formula & symmetry & system & method & min. optical phonon freq. at Γ (imag. as negative) [cm^-1] \\
\hline
Li2PbTiSe4 & Pmm2 & - & PET-OMat-S (machine-learned potential) & -170.4 \\
SnPtS4 & P2/m, #10 & - & PBE+D3(BJ) & 100.7 \\
Fe3AlO6 & R3 & - & SevenNet-l3i5 (machine-learned potential) & 169.2 \\
GeSi2 & I-4m2, #119 & -0.5% biaxial strain in the (001) plane & PBEsol & 92.23 \\
BiSbSe2Te & - & sheet & PBEsol & 47.19 \\
C & - & sheet, +4.8% uniaxial strain in its plane, at right angles to a shortest lattice vector, other dimensions held & PBEsol & 873.8 \\
ordered Hg0.5Zn0.5Te & R3m, #160 & +3% biaxial strain in the (0001) plane, other dimensions held & PBEsol & 30.63 \\
PdMnSb & F-43m, #216 & on the lattice of NiMnSb & PBE & 205.0 \\
Au2AgSb & P-6m2, #187 & - & PET-OMat-S (machine-learned potential) & 69.30 \\
1T-TiSe2 & - & +0.5% biaxial strain in the (0001) plane & PBE+D3(BJ) & 140.3 \\
InGa2BSb4 & P3m1, #156 & - & MACE-MPA-0 (machine-learned potential) & 34.26 \\
rhombohedral Al4C3 & - & - & SevenNet-l3i5 (machine-learned potential) & 168.2 \\